Calculated properties

r²SCAN run on orthorhombic Cs-Au compound Cs2Au (Cmcm, #63) finished: spin polarisation of the current, negative for the minority spin = 0.0 %